| Compound | Symmetry | Case | Functional | Remark | Result |
|---|---|---|---|---|---|
| hcp Ru(0001) / 11 atomic planes of Ta-terminated WC-type TaN(0001) / hcp Ru(0001) junction | - | listed from the bottom up, matched at 16:13:16 surface cells, strained by up to 1.4%, each crystal's close-packed rows turned from the last one's by 14° then 14° | r²SCAN | an idealized interface | lower ruthenium net Bader charge per unit area -5.2 e/nm²; net sheet charge density of the TaN (Bader partitioning) 10.4 e/nm²; σ_Bader(Ru, top) -5.2 e/nm² |
| SiC | F-43m | Shockley partial of 30° character, Burgers vector 1/6⟨112⟩, line along ⟨110⟩, glide plane (111), core structure: shuffle set, without the glide set's core column, dipole array with cores 14 Å apart | r²SCAN | not checked against measurements; the cell has little or no gap, so it may not be converged | most acute bond angle at the silicon core 102 degrees; widest bond angle at the silicon core 119 degrees |
| cyclo[C(CH2CH3)(SiCl3)CHCHCHCH] adsorbed on the Ni-terminated (100) surface of δ-Ni2Si (lattice axes b < a < c) | - | - | r2SCAN+rVV10//rev-vdW-DF2 | the same calculation in rev-vdW-DF2 missed its lab check on binding energies | G_ads (harmonic), 10 Pa, 200 °C -0.78 eV; G_ads (harmonic), 10 Pa, 300 °C -0.46 eV; G_ads (harmonic), 10 Pa, 400 °C -0.15 eV |
| thermal ALD of Ru on Ru(0001) from Ru(cymene)(chd), then O2 | - | doses: 10 Pa for 2 s then 100 Pa for 10 s, with 5 s purges, chd: 1,3-cyclohexadiene, cymene: p-cymene | a mean-field microkinetic model on RPBE//rev-vdW-DF2 (worse than guessing on published processes) | this model missed its lab check; the model has no sink for the precursor's carbon, so any that stays limits growth; no growth of Ru, with solid RuO2 favoured; that may be false, as this functional puts deposition too far uphill | net Ru loading per cycle at T = 100 °C 0.00 atoms/nm²; net Ru loading per cycle at T = 200 °C 0.00 atoms/nm²; net Ru loading per cycle at T = 300 °C 0.00 atoms/nm² |
| cyclo[C(CH2)CHCHCHCH] adsorbed on Rh(211) | - | - | r2SCAN+rVV10//rev-vdW-DF2 | the same calculation in rev-vdW-DF2 missed its lab check; the slab's lower magnetic state isn't used | ΔE_ads (negative for stable adsorption) -4.19 eV; E_f (vs. CH4(g), H2(g)) 4.64 eV |
| amorphous mixed oxide of indium, gallium and zinc in the atomic proportions 3:1:1 | - | O atom (bonded to 2 In and 2 Zn; 3.83 Å from the defect) at interstitial H (charge +1; as a hydroxyl; nearest metals In at 2.5 Å, Zn at 2.6 Å, In at 2.8 Å, In at 2.8 Å and Zn at 2.8 Å) | HSE06 on r2SCAN geometries | such values missed their lab check; a learned potential made the glass; includes a lasting rearrangement of the glass | C_Q (e²qQ/h) of ¹⁷O 2.88 MHz |
| gaseous GeMeI3 | - | name: triiodo(methyl)germane | PBE0-D3(BJ)//ωB97X-D3(BJ) | not checked against measurements; probably a little low, as the bonds to iodine come out too short | vertical first electron affinity 0.97 eV; vertical electron detachment energy of the anion 2.77 eV |
| gas-phase reaction BiCl2(NMe2) → BiCl2 + NMe2 | - | - | a collision-limit estimate on r2SCAN-D4//PBE0-D3(BJ) | not checked against measurements | maximum possible log10 k∞ at 200 °C, k∞ in s⁻¹ 0.5; maximum possible log10 k∞ at 300 °C, k∞ in s⁻¹ 3.7; maximum possible log10 k∞ at 400 °C, k∞ in s⁻¹ 6.0 |